Within r²SCAN-D4//ωB97X-D3(BJ), the reaction ZrFCl(g) + e⁻ → ZrF⁻(g) + Cl(g) (remark: not checked against measurements) is found to have a thermodynamic threshold (T = 0 K) of 4.50 eV.

the gas-phase dissociative ionization e⁻ + ScMe2(OH) → ScMe2 + OH⁺ + 2 e⁻ was studied in CCSD(T)//ωB97X-D3(BJ) (remark: not checked against measurements), where its thermodynamic threshold (T = 0 K) equals 18.66 eV.